DFT results

When Ba1 Hf4 O12 Pb1 Sr2 in I4/mmm, No. 139 is calculated with DFT-PBEsol (remark: doubtful: it includes the strain energy of another functional's geometry), the BaSrHf₂O₆–PbSrHf₂O₆ mixing energy (P4/mmm endmembers as reference) is -0.488 meV atom⁻¹.